Within HSE06 on r2SCAN+rVV10 geometries, polar orthorhombic (Pca21) HfO2 with Si on 6.25% of the cation sites ((001) film at -1% biaxial strain, one quasi-random Hf30Si2O64 cell, uniform polarization reversal with oxygen crossing the cation planes, through Pbcm) (remark: not checked against measurements) is found to have a switching barrier of 211.5 meV per formula unit.
Within r2SCAN+rVV10, Sc- and Ta-codoped o-Hf0.5Zr0.5O2 (Pca2₁), Sc at 6.25% and Ta at 6.25% of the cation sublattice (stress-free, one quasi-random Hf14Zr14Sc2Ta2O64 cell, uniform polarization reversal with oxygen crossing the cation planes, through Pbcm) (remark: not checked against measurements) is found to have a switching barrier of 144.5 meV per formula unit, an energy of the reversed state relative to the start, with the dopants left in place of 0.7 meV per formula unit and a spontaneous polarization (half the charge switched along c) of 67.7 μC/cm².
polar orthorhombic (Pca21) HfO2 with Y on 6.25% of the cation sites, Ce on 3.12% of the cation sites and compensating vacancies on 1.56% of the O sites (stress-free, one quasi-random Hf29Y2CeO63 cell, uniform polarization reversal with the polar and spacer layers swapping roles) was studied in r2SCAN meta-GGA (remark: not checked against measurements; another path to the same state is lower), where its switching barrier equals 66.4 meV per formula unit.
Within DFT-LDA, wurtzite-structure GaN with 18.8% cation-site occupancy by silicon and 6.25% charge-compensating metal-site vacancies (stress-free, one quasi-random Ga36Si9N48 cell, lowest unconstrained path found for polarization reversal in 48 formula units) (remark: not checked against measurements) is found to have a switching barrier of 90.3 meV per formula unit.
Si-alloyed polar Pca2₁ ZrO2 with Si on 6.25% of cation sites ((001) film at -2% biaxial strain, one quasi-random Zr30Si2O64 cell, uniform polarization reversal with oxygen crossing the cation planes, through Pbcm) was studied in DFT (PBEsol) (remark: not checked against measurements), where its switching barrier equals 129.7 meV per formula unit, its energy of the reversed state relative to the start, with the dopants left in place equals 0.9 meV per formula unit and its spontaneous polarization (half the charge switched along c) equals 77.7 μC/cm².
Within DFT (PBEsol), polar orthorhombic (Pca21) HfO2 with Gd on 12.5% of the cation sites and Nb on 12.5% of the cation sites (stress-free, one quasi-random Hf24Gd4Nb4O64 cell, uniform polarization reversal through the tetragonal structure) (remark: not checked against measurements) is found to have a switching barrier of 42.7 meV per formula unit, an energy of the reversed state relative to the start, with the dopants left in place of -4.2 meV per formula unit and a spontaneous polarization (half the charge switched along c) of 53.6 μC/cm².
wurtzite AlN with 16.7% Ga on the cation sublattice (stress-free, one quasi-random Al40Ga8N48 cell, uniform polarization reversal through the layered hexagonal structure) was studied in r2SCAN+rVV10 (remark: not checked against measurements), where its switching barrier equals 289.1 meV per formula unit and its energy of the reversed state relative to the start, with the dopants left in place equals 0.0 meV per formula unit.
Pca2₁ HfO2 with 6.25% Yb on cation sites, compensated by vacancies on 1.56% of O sites (stress-free, one quasi-random Hf30Yb2O63 cell, uniform polarization reversal with the polar and spacer layers swapping roles) was studied in r2SCAN+rVV10 (remark: not checked against measurements; another path to the same state is lower), where its switching barrier equals 99.4 meV per formula unit.
Within DFT-LDA, Ca- and W-codoped o-Hf0.5Zr0.5O2 (Pca2₁), Ca at 6.25% and W at 6.25% of the cation sublattice (stress-free, one quasi-random Hf14Zr14Ca2W2O64 cell, uniform polarization reversal with oxygen crossing the cation planes, through Pbcm) (remark: not checked against measurements) is found to have a switching barrier of 135.1 meV per formula unit, an energy of the reversed state relative to the start, with the dopants left in place of 0.6 meV per formula unit and a spontaneous polarization (half the charge switched along c) of 67.1 μC/cm².
Within DFT (PBEsol), wurtzite GaN with Sc on 25% of the cation sites ((0001) film at +1% biaxial strain, one quasi-random Ga36Sc12N48 cell, lowest unconstrained path found for polarization reversal in 48 formula units) (remark: not checked against measurements) is found to have a switching barrier of 84.7 meV per formula unit.
Within r2SCAN+rVV10, wurtzite Al0.75Sc0.25N with Mg on 12.5% of the cation sites and compensating vacancies on 4.17% of the N sites (stress-free, one quasi-random Al30Sc12Mg6N46 cell, uniform polarization reversal through the layered hexagonal structure) (remark: not checked against measurements) is found to have a switching barrier of 62.0 meV per formula unit and an energy of the reversed state relative to the start, with the dopants left in place of 9.5 meV per formula unit.
Within DFT-LDA, Pca2_1 HfO2 with 12.5 cat.% Y filling consecutive cation layers one by one along the a axis and compensating V_O on 3.12% of O sites (stress-free, Hf28Y4O62 cell, lowest unconstrained path found for polarization reversal in 32 formula units) (remark: not checked against measurements) is found to have a switching barrier of 47.0 meV per formula unit.
In- and Ta-codoped o-Hf0.5Zr0.5O2 (Pca2₁), In at 3.12% and Ta at 3.12% of the cation sublattice (stress-free, one quasi-random Hf15Zr15InTaO64 cell, uniform polarization reversal with the polar and spacer layers swapping roles) was studied in HSE06 on r2SCAN+rVV10 geometries (remark: not checked against measurements; may be too low, as this method's own top may lie elsewhere; another path to the same state is lower), where its switching barrier equals 40.0 meV per formula unit.
La- and Nb-codoped o-ZrO2 (Pca2₁), La at 6.25% and Nb at 6.25% of the cation sublattice (stress-free, one quasi-random Zr28La2Nb2O64 cell, uniform polarization reversal with oxygen crossing the cation planes, through Pbcm) was studied in r2SCAN meta-GGA (remark: not checked against measurements), where its switching barrier equals 127.3 meV per formula unit, its energy of the reversed state relative to the start, with the dopants left in place equals 1.8 meV per formula unit and its spontaneous polarization (half the charge switched along c) equals 69.2 μC/cm².
polar orthorhombic (Pca21) Hf0.5Zr0.5O2 with Ca on 3.12% of the cation sites and compensating vacancies on 1.56% of the O sites ((001) film at -1% biaxial strain, one quasi-random Zr16Hf15CaO63 cell, uniform polarization reversal with the polar and spacer layers swapping roles) was studied in DFT-LDA (remark: not checked against measurements), where its switching barrier equals 52.0 meV per formula unit, its energy of the reversed state relative to the start, with the dopants left in place equals 22.4 meV per formula unit and its spontaneous polarization (half the charge switched along c) equals 54.3 μC/cm².
Within DFT (PBEsol), polar orthorhombic (Pca21) ZrO2 with In on 3.12% of the cation sites and Ta on 3.12% of the cation sites (stress-free, one quasi-random Zr30InTaO64 cell, uniform polarization reversal through the tetragonal structure) (remark: not checked against measurements) is found to have a switching barrier of 41.1 meV per formula unit, an energy of the reversed state relative to the start, with the dopants left in place of -0.7 meV per formula unit and a spontaneous polarization (half the charge switched along c) of 54.2 μC/cm².
Within r2SCAN meta-GGA, wurtzite Al0.67Sc0.33N with Mg on 2.08% of the cation sites and Ti on 2.08% of the cation sites (stress-free, one quasi-random Al30Sc16TiMgN48 cell, lowest unconstrained path found for polarization reversal in 48 formula units) (remark: not checked against measurements) is found to have a switching barrier of 68.7 meV per formula unit.
Within r2SCAN+rVV10, wurtzite Al0.67Sc0.33N with 8.33% Ga on the cation sublattice (stress-free, one quasi-random Al28Sc16Ga4N48 cell, uniform polarization reversal through the layered hexagonal structure) (remark: not checked against measurements) is found to have a switching barrier of 97.6 meV per formula unit and an energy of the reversed state relative to the start, with the dopants left in place of 2.0 meV per formula unit.
Within DFT (PBEsol), HfO2 in the polar orthorhombic Pca2_1 structure with La replacing 3.12% and Gd replacing 3.12% of the cations, charge-balanced by vacancies on 1.56% of the O sites (stress-free, one quasi-random Hf30LaGdO63 cell, uniform polarization reversal with the polar and spacer layers swapping roles) (remark: not checked against measurements; another path to the same state is lower) is found to have a switching barrier of 88.5 meV per formula unit.
Pca2₁ HfO2 with 3.12% Ca on cation sites, compensated by vacancies on 1.56% of O sites ((111) film at +3% biaxial strain, one quasi-random Hf31CaO63 cell, lowest unconstrained path found for polarization reversal in 32 formula units) was studied in r2SCAN meta-GGA (remark: not checked against measurements), where its switching barrier equals 16.6 meV per formula unit.
Within DFT-LDA, Si-alloyed polar Pca2₁ Hf0.5Zr0.5O2 with Si on 6.25% of cation sites ((001) film at -2% biaxial strain, one quasi-random Hf15Zr15Si2O64 cell, uniform polarization reversal through the tetragonal structure) (remark: not checked against measurements) is found to have a switching barrier of 49.7 meV per formula unit, an energy of the reversed state relative to the start, with the dopants left in place of 13.2 meV per formula unit and a spontaneous polarization (half the charge switched along c) of 53.1 μC/cm².
Within r2SCAN meta-GGA, Pca2₁ ZrO2 with 3.12% Mg on cation sites, compensated by vacancies on 1.56% of O sites ((001) film at -1% biaxial strain, one quasi-random Zr31MgO63 cell, uniform polarization reversal with the polar and spacer layers swapping roles) (remark: not checked against measurements) is found to have a switching barrier of 42.7 meV per formula unit, an energy of the reversed state relative to the start, with the dopants left in place of 21.6 meV per formula unit and a spontaneous polarization (half the charge switched along c) of 51.1 μC/cm².
Pca2₁ HfO2 with Ce on 12.5% of cation sites, the dopants filling neighbouring cation planes one after another along b (stress-free, Hf28Ce4O64 cell, lowest unconstrained path found for polarization reversal in 32 formula units) was studied in HSE06 on r2SCAN+rVV10 geometries (remark: not checked against measurements), where its switching barrier equals 58.5 meV per formula unit.
wurtzite AlN with 8.33% Sc on the cation sublattice ((0001) film at 0% biaxial strain, one quasi-random Al44Sc4N48 cell, lowest unconstrained path found for polarization reversal in 48 formula units) was studied in r2SCAN meta-GGA (remark: not checked against measurements), where its switching barrier equals 79.9 meV per formula unit.